DFT results

HSE gives F_N-H_i in Ga1 N1 (net spin 0 μB at charge +3 and 1 μB at charge +2) (remark: one charge is never the lowest (negative U); the pair isn't bound at some charges; such values missed their lab check) a relaxation energy (charge +3, from the geometry of charge +2) of 1.22 eV.
DD-r2SCAN gives Ir_Ti in rutile (TiO2) (net spin 0 μB at charge -1 and 1 μB at charge -2) (remark: depends on the cell's size; such values missed their lab check) a relaxation energy (charge -1, from the geometry of charge -2) of 0.77 eV, a Huang Rhys factor (charge -1, from the geometry of charge -2) of 20, an effective phonon energy (charge -1, along the -1/-2 configuration coordinate) of 30 meV and an effective phonon energy (charge -2, along the -1/-2 configuration coordinate) of 26 meV.
DD-r2SCAN predicts that Cl on C's site next to interstitial F in 4H-SiC (P63mc) (on the hexagonal site of C, net spin 1 μB at charge +1 and 0 μB at charge 0) (remark: such values missed their lab check) has a relaxation energy (charge +1, from the geometry of charge 0) of 0.48 eV, a Huang Rhys factor (charge +1, from the geometry of charge 0) of 7.6, an effective phonon energy (charge +1, along the +1/0 configuration coordinate) of 57 meV, a relaxation energy (charge 0, from the geometry of charge +1) of 0.32 eV, a Huang Rhys factor (charge 0, from the geometry of charge +1) of 5.0 and an effective phonon energy (charge 0, along the +1/0 configuration coordinate) of 55 meV.